Simulation summary

According to r2SCAN, K₂Sn₂Se₅S (space group P1, #1) has an E_f of -0.8 eV atom⁻¹.